Calculated properties

Compound, Symmetry, Theory, Result
hexagonal MoNi2S5, "P-6m2, hexagonal", r²SCAN+rVV10, density 4.72 g/cm³; energy above competing phases 119 meV/atom; cohesive energy 4.46 eV/atom; states at Fermi level 0.32 per eV per atom
tetragonal PBrO4, "I-4, tetragonal", r2SCAN, density 3.83 g/cm³; energy above competing phases 190 meV/atom; cohesive energy 3.73 eV/atom